Formula	Case	Theory	Remark	Molecular adsorption energy, E(surface + molecule) − E(surface) − E(molecule) [eV]
a-SiO2 with a surface OH coverage of 4.1 per nm²	isopropoxodimethylaluminium adsorbed, surface cell area 1.45 nm²	ωB97M-V//r²SCAN+rVV10	not checked against measurements; one patch of a glass that a learned potential made; the reference surface relaxed to a lower form; the slab has a lower form	-1.75
bare TiN(100) surface	MoOF4 adsorbed on a full inhibitor layer of acetylacetone (enol) (bound by Hacac → C5H7O2* + ½ H2; 3.4 per nm²), less one molecule per cell,, surface cell area 1.78 nm²	r²SCAN+rVV10	not checked against measurements; its electronic state is in doubt	-3.64
clean W(110) surface	HfCl4 adsorbed on a full inhibitor layer of methanethiol (bound by MeSH → CH3S* + ½ H2; 8.1 per nm²), less one molecule per cell,, surface cell area 1.48 nm²	optB88-vdW//r²SCAN+rVV10	not checked against measurements; the reference layer relaxed to a lower form	-0.53
Cl-terminated Si0.5Ge0.5(100)-(2×1) (one Cl per dimer atom)	GeH4 adsorbed, surface cell area 1.22 nm²	r²SCAN+rVV10	not checked against measurements; one random arrangement of the alloy	-0.14
clean Ru(0001) surface	RuO4 adsorbed on a full inhibitor layer of (dimethylamino)trimethylsilane (bound by SiMe3(NMe2) → SiC5H14N* + ½ H2; 1.9 per nm²), less one molecule per cell,, surface cell area 1.57 nm²	rev-vdW-DF2//r²SCAN+rVV10	not checked against measurements	-3.70
bare Mo(110)	MoO2Br2 adsorbed on a full inhibitor layer of aniline (bound by aniline → C6H6N* + ½ H2; 2.6 per nm²), 1.54 nm² cell	optB88-vdW//r²SCAN+rVV10	not checked against measurements; the adsorbed precursor has a lower state, perhaps behind a barrier; the inhibitors move aside, over an unknown barrier	-1.04
amorphous HfO2 with 6.7 OH per nm²	bis(ethylcyclopentadienyl)ruthenium adsorbed on a full inhibitor layer of butanethiol (bound by BuSH + OH* → C4H9S* + H2O; 3.3 per nm²), 1.19 nm² cell	ωB97M-V//r²SCAN+rVV10	not checked against measurements; one patch of a glass that a learned potential made	-0.96
amorphous Si3N4 with 4.3 NH2 and 4.3 NH per nm², carrying the product of N-H* + Mo(NtBu)2(NMe2)2 → N-Mo(NtBu)2(NMe2)* + HNMe2	H2 adsorbed, surface cell area 2.33 nm²	ωB97M-V//r²SCAN+rVV10	not checked against measurements; one patch of a glass that a learned potential made; the slab has a lower form	-0.12
a-Al2O3 with a surface OH coverage of 7.2 per nm²	tetrakis(dimethylamido)hafnium adsorbed on a full inhibitor layer of butylphosphonic acid (bound by BuPO3H2 + OH* → PC4H10O3* + H2O; 5.4 per nm²), less one molecule per cell,, surface cell area 1.11 nm²	ωB97M-V//r²SCAN+rVV10	not checked against measurements; one patch of a glass that a learned potential made; the reference layer relaxed to a lower form; the slab has a lower form	-1.06
bare Cu(100)	aniline adsorbed, 1.01 nm² cell	rev-vdW-DF2//r²SCAN+rVV10	this method missed its lab check on desorption	-0.93
H/Si(110) (1 H on each first-layer Si)	MoO2Cl2 adsorbed, surface cell area 1.25 nm²	r²SCAN+rVV10	not checked against measurements	-0.35
amorphous Si2N2O with 1.7 NH2, 3.4 OH and 3.4 NH per nm²	GeCl4 adsorbed, 1.18 nm² cell	rev-vdW-DF2//r²SCAN+rVV10	not checked against measurements; includes a surface proton's move; one patch of a glass that a learned potential made; the slab has a lower form	-0.63
a-WO3 with 4.1 OH/nm² (W native oxide model)	MoCl5 adsorbed, surface cell area 1.46 nm²	optB88-vdW//r²SCAN+rVV10	not checked against measurements; one patch of a glass that a learned potential made	-1.45
clean Co(0001) surface	tetrakis(dimethylamido)hafnium adsorbed on a full inhibitor layer of aniline (bound by aniline → C6H6N* + ½ H2; 2.0 per nm²), surface cell area 1.47 nm²	rev-vdW-DF2//r²SCAN+rVV10	not checked against measurements; the inhibitors move aside, over an unknown barrier	-0.97
Cu native-oxide surrogate, Cu2O(100) with 5.6 bridging OH per square nanometer	(1,3-cyclohexadiene)(p-cymene)ruthenium adsorbed, surface cell area 1.43 nm²	rev-vdW-DF2//r²SCAN+rVV10	not checked against measurements; crowded by its periodic images	-1.01
hydroxylated monoclinic ZrO2(-111), with 4.5 bridging OH per nm²	bis(ethylcyclopentadienyl)ruthenium adsorbed on a full inhibitor layer of butylphosphonic acid (bound by BuPO3H2 + OH* → PC4H10O3* + H2O; 4.5 per nm²), 1.33 nm² cell	HSE06-D3(BJ)//r²SCAN+rVV10	not checked against measurements; the reference layer relaxed to a lower form	-0.78
a-TiO2 with a surface OH coverage of 4.1 per nm²	tetrakis(dimethylamido)hafnium adsorbed on a full inhibitor layer of trimethoxy(propyl)silane (bound by Si(nPr)(OMe)3 + H* → SiC5H13O2* + CH4O; 2.0 per nm²), surface cell area 1.46 nm²	optB88-vdW//r²SCAN+rVV10	not checked against measurements; one patch of a glass that a learned potential made	-1.22